Computed values

Q: What does HSE06@PBE give for Cd2SeTe in R3m, No. 160?
A: The calculated widest gap near the Fermi level is 0.909 eV and the calculated gap between filled and empty levels is 0.909 eV.

Q: What does DFT-HSE06 give for WMoSSe3 in P3m1, No. 156?
A: The calculated widest gap near the Fermi level is 1.198 eV and the calculated gap between filled and empty levels is 1.198 eV.

Task: estimate the PBE+D3(BJ) result for a free-standing 2D crystal of CaBiS2F.
Answer: calculated widest gap near the Fermi level 0.791 eV and calculated gap between filled and empty levels 0.791 eV

Task: estimate the HSE06@PBE result for the neutral V_Se defect (site 3 of 3) in Cd2SSe in P3m1, No. 156 (36-atom cell).
Answer: calculated widest gap near the Fermi level 1.769 eV and calculated gap between filled and empty levels 1.769 eV

Task: estimate the DFT-PBE result for the neutral Bi_i defect in TlBiSe2 in R-3m, No. 166 (28-atom cell).
Answer: calculated widest gap near the Fermi level 0.383 eV and calculated gap between filled and empty levels 0.000 eV

Task: estimate the DFT-HSE06 result for the neutral Hf_Zr defect in HfZr2TiO8 in C222, No. 21 (36-atom cell).
Answer: calculated widest gap near the Fermi level 4.629 eV and calculated gap between filled and empty levels 4.629 eV

Q: What does optB88-vdW give for W2SSe3 in P3m1, No. 156?
A: The calculated widest gap near the Fermi level is 0.871 eV and the calculated gap between filled and empty levels is 0.871 eV.

Task: estimate the DFT-PBEsol result for the neutral Ge_Si defect in Ge3Si3N8 in P-6, No. 174 (28-atom cell).
Answer: calculated widest gap near the Fermi level 3.158 eV and calculated gap between filled and empty levels 3.158 eV